With PBE, we obtain for PbSn<sub>4</sub>Te<sub>5</sub> in I4/mmm a theoretical E<sub>g</sub> (direct) of 0.146 eV.
Calculations on a (010) film of ZrO2 (about 10 Å thick, with Se for the outermost O) with AM05 yield a theoretical energy gap of 1.83 eV.
Calculations on the (11-20) surface of LiSbO3 in R-3 (5.2 Å film) with PBEsol yield an E<sub>vac</sub> − E<sub>CBM</sub> of 5.04 eV.
Calculations on the (11-20) surface plane of NaLiAl<sub>2</sub>S<sub>4</sub> in P3m1 (film 9.6 angstroms in thickness) with PBEsol yield an ionization energy of 5.79 eV.
Calculations on a neutral gallium vacancy (site 1 of 2) in InGa<sub>2</sub>N<sub>3</sub> in P6<sub>3</sub>mc (36-atom host supercell, chemical potentials taken from the elemental phases) with MACE-MPA-0+D3(BJ) (machine-learned potential) yield an E<sub>f</sub> of 6.98 eV.
Calculations on the (001) surface plane of clinopyroxene magnesium metagermanate (film 7.6 angstroms in thickness) with LDA (remark: doubtful: the cells may differ in a second way, such as a distortion that only some of them made, so their differences needn't come from the stated change) yield an ionization energy of 6.71 eV.
Calculations on the (100) surface plane of B31 manganese monophosphide (film 7.8 angstroms in thickness) with PBE yield a vacuum work function of 4.84 eV.
With PBE+D3(BJ), we obtain for the (110) surface of CdZnTe2 in I-42d (11.1 Å film) (remark: doubtful: it includes the strain energy of another functional's geometry) a surface energy γ of 0.42 J/m^2.
With rev-vdW-DF2, we obtain for PbBr<sub>2</sub> (plumbous bromide) in Pnma a theoretical energy gap of 2.37 eV.
Calculations on a chlorine dopant on a nitrogen site (next to 1 Hf, 2 Mo and 3 Ti) in Hf<sub>3</sub>Ti<sub>2</sub>MoN<sub>6</sub> in Pm (16.7% Cl doping) with AM05 yield a DOS near E<sub>F</sub> (about ±0.4 eV) of 0.353 states/eV per atom.
With SevenNet-0 (machine-learned potential), we obtain for CdCuF<sub>4</sub> in I4/mcm a formation enthalpy of -1.84 eV per atom.
With PBEsol, we obtain for MoSiC2 in P3m1 a length of lattice vector a of 3.094 Å and a cell length c of 10.97 Å.
With r2SCAN, we obtain for the (001) surface plane of trirutile cobalt(II) tantalate (film 9.0 angstroms in thickness) a largest local magnetic moment (spin contribution) of 2.656 μB.
Calculations on SiGe in Iba2 with revPBE (remark: doubtful) yield a DOS near E<sub>F</sub> (about ±0.2 eV) of 0.134 states/eV per atom.
With PBEsol, we obtain for a neutral As vacancy (site 3 of 4) in GaAl4PAs4 in R3m (40-atom cell, from the pure elements) (remark: doubtful: it includes the strain energy of another functional's geometry) an E<sub>f</sub> of 3.83 eV.
With PBEsol, we obtain for a neutral zirconium vacancy in Co<sub>2</sub>ZrSi<sub>2</sub> in I4/mmm (25 atoms per supercell) a mean radial displacement of the defect's first coordination shell (positive outward) of -0.002 Å and a displacement d<sub>max</sub> of the most displaced host atom of 0.064 Å.